- bilayer of WSSe (Se-W-S from the bottom) on MoSSe (Se-Mo-S from the bottom) in AbA AbA stacking, stacking listed bottom to top, anions in uppercase, layers strained to a common in-plane lattice constant: HSE06-D3(BJ) on r²SCAN+rVV10 geometries (remark: not checked against measurements; sensitive to the layer spacing, which this method didn't relax) relative energy with respect to AbA BcB stacking 122.57 meV per unit cell
- bilayer of WSSe (S-W-Se from the bottom) on WSe2 midway between AbA BcB and AbA CaC stacking, stacking listed bottom to top, anions in uppercase, layers strained to a common in-plane lattice constant: RPA@PBEsol on r²SCAN+rVV10 geometries (remark: not checked against measurements; sensitive to the layer spacing, which this method didn't relax) relative energy with respect to AbA BcB stacking 18.91 meV per unit cell
- a bilayer of WSSe (S-W-Se from the bottom) in AbA AbA stacking, sites lettered from the bottom, anions in capitals: rev-vdW-DF2 (remark: not checked against measurements; sensitive to the choice of valence shells) relative energy with respect to AbA BcB stacking 74.10 meV per unit cell, interlayer gap Δz between the interfacial atomic planes 3.712 Å
- on-top (AbA AbA) configuration of parallel double-layer MoS2, with -1% biaxial strain applied, stacking notation starts at the bottom, capitals mark anions: LDA (remark: not checked against measurements) relative energy with respect to AbA BcB stacking 66.44 meV per unit cell, interlayer gap Δz between the interfacial atomic planes 3.663 Å
- parallel bilayer of WS2 with its upper layer shifted 1/6 of the cell's long diagonal from AbA AbA stacking, at -2% biaxial strain, sites lettered from the bottom, anions in capitals, AbA BcB is at 1/3: r²SCAN+rVV10 (remark: not checked against measurements) relative energy with respect to AbA BcB stacking 38.17 meV per unit cell, interlayer gap Δz between the interfacial atomic planes 3.481 Å, Δφ (electrostatic potential in vacuum, above minus below) -7.8 mV
- on-top (AbA AbA) configuration of parallel double-layer MoSe2, site letters run upward through the stack, cations lowercase and anions uppercase: HSE06-D3(BJ) on r²SCAN+rVV10 geometries (remark: not checked against measurements; sensitive to the layer spacing, which this method didn't relax) relative energy with respect to AbA BcB stacking 136.43 meV per unit cell
- a bilayer of WSSe (Se-W-S from the bottom) on MoSe2 in AbA CaC stacking, sites lettered from the bottom, anions in capitals, strained to a common lattice: LDA (remark: not checked against measurements) relative energy with respect to AbA BcB stacking -2.44 meV per unit cell, interlayer gap Δz between the interfacial atomic planes 3.083 Å, Δφ (electrostatic potential in vacuum, above minus below) -589.8 mV, interlayer shear frequency ωS in the rigid-layer model 18.7 cm-1, interlayer breathing mode of rigid layers 28.4 cm-1
- parallel bilayer of H-MoTe2 in AbA AbA stacking, with -2% biaxial strain applied, stacking notation starts at the bottom, capitals mark anions: r²SCAN+rVV10 (remark: not checked against measurements) relative energy with respect to AbA BcB stacking 76.17 meV per unit cell, interlayer gap Δz between the interfacial atomic planes 4.270 Å
- bilayer of H-WSTe (Te-W-S from the bottom) on MoSe2 with its upper layer shifted 5/6 of the cell's long diagonal from AbA AbA stacking, sites lettered from the bottom, anions in capitals, strained to a common lattice, AbA BcB is at 1/3: r²SCAN+rVV10 (remark: not checked against measurements) relative energy with respect to AbA BcB stacking 36.67 meV per unit cell, interlayer gap Δz between the interfacial atomic planes 3.794 Å, Δφ (electrostatic potential in vacuum, above minus below) -1344.2 mV
- bilayer of MoSSe (S-Mo-Se from the bottom) on MoSe2 in AbA AbA stacking, stacking listed bottom to top, anions in uppercase, layers strained to a common in-plane lattice constant: HSE06-D3(BJ) on r²SCAN+rVV10 geometries (remark: not checked against measurements; sensitive to the layer spacing, which this method didn't relax) relative energy with respect to AbA BcB stacking 137.12 meV per unit cell
- on-top (AbA AbA) configuration of parallel double-layer WSe2, with +1% biaxial strain applied, stacking notation starts at the bottom, capitals mark anions: rev-vdW-DF2 (remark: not checked against measurements; sensitive to the choice of valence shells) relative energy with respect to AbA BcB stacking 76.03 meV per unit cell, interlayer gap Δz between the interfacial atomic planes 3.795 Å
- parallel bilayer of H-WTe2 on H-MoTe2 in AbA AbA stacking, stacking listed bottom to top, anions in uppercase, layers strained to a common in-plane lattice constant: LDA (remark: not checked against measurements) relative energy with respect to AbA BcB stacking 85.71 meV per unit cell, interlayer gap Δz between the interfacial atomic planes 4.209 Å, Δφ (electrostatic potential in vacuum, above minus below) 18.2 mV
- a bilayer of H-WSTe (Te-W-S from the bottom) on WSe2 midway between AbA BcB and AbA CaC stacking, sites lettered from the bottom, anions in capitals, strained to a common lattice: r²SCAN+rVV10 (remark: not checked against measurements) relative energy with respect to AbA BcB stacking 9.96 meV per unit cell, interlayer gap Δz between the interfacial atomic planes 3.597 Å, Δφ (electrostatic potential in vacuum, above minus below) -1384.2 mV